ordered W$_{0.5}$Mo$_{0.5}$Te$_2$ (P$\bar{6}$m2), +1.6% [1$\bar{1}$00] uniaxial strain, lateral dimensions fixed / vdW-DF-cx / energy relative to the unstrained cell 2.946 meV/atom / uniaxial stress, positive in tension 2.104 GPa
Ti$_2$CN (Cmmm), shear strain of +1.2% between the [001] and [100] directions / GFN1-xTB (tight binding) / energy relative to the unstrained cell 0.560 meV/atom / shear stress 1.581 GPa